Q: What does r2SCAN+rVV10 give for initially bare amorphous InGaZnO4, after adsorbing 12.0 HBr per nm² (1.16 nm² cell) (remark: a rebuilt layer, which a real surface needn't reach; from a provisional projection; one patch of a glass that a learned potential made)?
A: The mean H-O ICOHP for added hydrogen bonded to 1 O is -8.89 eV and the mean H-O bond order (ICOBI) for added H bonded to 1 O is 0.72.

Q: What does r2SCAN+rVV10 give for HCl/Cu2O(111) (7.3 molecules nm⁻² adsorbed on the clean surface) (1.24 nm² surface cell) (remark: a rebuilt layer, which a real surface needn't reach; from a provisional projection)?
A: The mean H-O ICOHP for added hydrogen bonded to 1 O is -9.00 eV and the mean H-O bond order (ICOBI) for added H bonded to 1 O is 0.73.

Q: What does r2SCAN+rVV10 give for initially bare rutile GeO2(110), after adsorbing 2.8 HBr per nm² (1.07 nm² cell) (remark: from a provisional projection; sensitive to the slab's thickness)?
A: The mean H-O ICOHP for added hydrogen bonded to 1 O is -8.71 eV and the mean H-O bond order (ICOBI) for added H bonded to 1 O is 0.71.